Task: estimate the GGA-PBEsol result for Ti4GeSi7 in C2.
Answer: shortest bond length from Si to its first coordination sphere 2.495 Å and first-shell Si bond distance (max.) 3.218 Å

Task: estimate the GGA-PBE result for Co2GeNi2Si3 in Pm.
Answer: shortest bond length from Si to its first coordination sphere 2.270 Å and first-shell Si bond distance (max.) 2.691 Å

Task: estimate the GGA-PBE result for Ge2Si in C2/m.
Answer: shortest bond length from Si to its first coordination sphere 2.367 Å and first-shell Si bond distance (max.) 2.439 Å

Q: What does GGA-PBE give for MgN4Si2Zn in P21?
A: The shortest bond length from Si to its first coordination sphere is 1.741 Å and the first-shell Si bond distance (max.) is 1.773 Å.

Q: What does GGA-PBEsol give for ordered Hf0.25Ti0.75Si in Pm?
A: The shortest bond length from Si to its first coordination sphere is 2.395 Å and the first-shell Si bond distance (max.) is 2.829 Å.

Task: estimate the GGA-PBEsol result for LuO7Si2Y in C2.
Answer: shortest bond length from Si to its first coordination sphere 1.633 Å and first-shell Si bond distance (max.) 1.642 Å

Q: What does GGA-PBE give for ordered Si0.5Ge0.5 in Pm?
A: The shortest bond length from Si to its first coordination sphere is 2.388 Å and the first-shell Si bond distance (max.) is 2.452 Å.

Task: estimate the GGA-PBE result for HfO8Si2Sn in P2.
Answer: shortest bond length from Si to its first coordination sphere 1.793 Å and first-shell Si bond distance (max.) 1.903 Å

Q: What does GGA-PBEsol give for SnSiO4 in P21/c?
A: The shortest bond length from Si to its first coordination sphere is 1.742 Å and the first-shell Si bond distance (max.) is 1.886 Å.

Q: What does r²SCAN give for Si6TaTiV in P2?
A: The shortest bond length from Si to its first coordination sphere is 2.483 Å and the first-shell Si bond distance (max.) is 3.237 Å.

Task: estimate the GGA-PBEsol result for GeSiSn in C2/m.
Answer: shortest bond length from Si to its first coordination sphere 2.348 Å and first-shell Si bond distance (max.) 2.588 Å

Q: What does GGA-PBEsol give for O5SiW in I4mm (remark: doubtful)?
A: The shortest bond length from Si to its first coordination sphere is 1.703 Å.